With r²SCAN, we obtain for the (001) face of Br₄Cl₂ReTl₂ (C2/m, No. 12) (thickness t = 11.8 Å) (remark: not the ground state) an ionization energy of 6.12 eV.
With PBEsol, we obtain for the (112̄0) face of Ag₃Co₂Cu (P3m1, No. 156) (thickness t = 6.7 Å) a density of states within about 0.2 eV of the Fermi level of 0.894 states/eV per atom, a spin polarisation near the Fermi level of -61.32 % and a largest spin moment on one atom of 1.794 μB.
Calculations on a sheet of Sb₂Se₃ (P2₁/c, No. 14) (2 layers thick) with rVV10 yield a cleavage energy of 0.48 J/m2.
With r²SCAN, we obtain for the (001) surface of Lu2ZrO5 (Cmcm) (10.7 Å film) an ionization energy of 4.74 eV.
Calculations on SrUO4 (R-3m) with TPSSh yield a calculated widest gap near the Fermi level of 3.043 eV and a calculated gap between filled and empty levels of 3.043 eV.
Calculations on the neutral V_Si defect (site 2 of 2) in Ge₃Mo₈Si₃Ti₂ (P1, No. 1) (32-atom supercell, elemental reference states) with HSE06 (remark: doubtful: it includes the strain energy of another functional's geometry) yield a defect formation energy of 3.36 eV.
Calculations on a neutral Ag vacancy in MgY2Ag (Fm-3m) (32-atom cell) with PBEsol yield a density of states within about 0.4 eV of the Fermi level of 1.101 states/eV per atom.
Calculations on the Zr_Ni defect in Al₂NiO₄ (I4₁/amd, No. 141) (site fraction 1/4) with r²SCAN yield a net spin moment of the cell of 4 μB.
Calculations on GeO₆SnTa₂ (C2, No. 5) with r²SCAN yield an energy of formation of -2.29 eV/atom.
Calculations on Ni₅Ru (Pmmn, No. 59) with PBEsol yield a lowest optical phonon at the zone centre (negative if imaginary) of 96.53 cm⁻¹.
Calculations on the Hg_Na defect in F₂HNa (Pnnm, No. 58) (site fraction 1/8) with AM05 (remark: doubtful: it includes the strain energy of another functional's geometry) yield a substitution energy of 4.25 eV.
Calculations on a sheet of PtTa2S2Se4 with AM05 yield a density of states within about 0.4 eV of the Fermi level of 0.147 states/eV per atom.
With r²SCAN, we obtain for As₂CaFeRh (F222, No. 22) a volume of 17.6 Å³/atom.
With SOGGA, we obtain for the (0001) face of Au₇In₆Sb₂ (P3̄m1, No. 164) (thickness t = 18.7 Å) (remark: doubtful: it includes the strain energy of another functional's geometry) a surface energy of 0.45 J/m2.
Calculations on the (010) face of As₄Ga₄InP (Imm2, No. 44) (thickness t = 4.0 Å) with r²SCAN yield an ionization energy of 5.25 eV.
With r²SCAN, we obtain for the In_Ga defect (5-fold site) in Ga₆La (P4/nbm, No. 125) (site fraction 1/24) a density of states within about 0.4 eV of the Fermi level of 0.232 states/eV per atom.
Calculations on the neutral V_Au defect in AuLaSSrTe₂ (Cmcm, No. 63) (36-atom supercell, elemental reference states) with PBEsol yield a defect formation energy of 0.56 eV.
Calculations on the (112̄0) face of Al₃Cu₂Ta₃ (P3m1, No. 156) (thickness t = 8.7 Å) with HISS yield a density of states within about 0.2 eV of the Fermi level of 0.398 states/eV per atom.
Calculations on the (111) face of fcc Ni (thickness t = 8.0 Å) with r²SCAN yield a net moment of 0.76 μB/atom.
With SevenNet-l3i5+D3(BJ) (machine-learned potential), we obtain for the Co_Cd defect in stannite CdCu₂SiTe₄ (I4̄2m, No. 121) (site fraction 1/4) a substitution energy of 1.30 eV.
With PET-MAD-S 1.6 (machine-learned potential), we obtain for TaTi₂ (P6/mmm, No. 191) a lowest optical phonon at the zone centre (negative if imaginary) of 38.39 cm⁻¹.
Calculations on a (010) film of O₂Pb (ca. 15 Å thick, outermost oxygen exchanged for sulfur) with PBEsol yield a work function of 6.05 eV.
With rev-vdW-DF2, we obtain for Sn₉SrY₂ (P4/mmm, No. 123) a density of states within about 0.4 eV of the Fermi level of 0.488 states/eV per atom.
Calculations on SrMgRh4 (F-43m) with PBEsol yield a density of states within about 0.4 eV of the Fermi level of 1.146 states/eV per atom, a shear modulus (Hill average) of 38.96 GPa, a Young's modulus (Hill average) of 107.2 GPa, an elastic constant C11 of 176.5 GPa, an elastic constant C12 of 127.2 GPa and an elastic constant C44 of 52.90 GPa.